formula; space group; system; method; lowest optical phonon at Γ (negative if imaginary) by PBEsol [cm⁻¹]; highest phonon at Γ without the LO shift by PBEsol [cm⁻¹]; lowest phonon among the waves that double the cell (negative if imaginary) by PBEsol [cm⁻¹]; most imaginary phonon (negative, or 0 if there is none) by PBEsol [cm⁻¹]; top of the phonon spectrum by PBEsol [cm⁻¹]
ThCr2Si2-type BaPd2As2; I4/mmm; element: Ba; PBEsol, harmonic; -31; 181; -11; -31; 181
1T'-tantalum(IV) telluride; -; -; PBEsol, harmonic; 53; 229; 21; -13; 232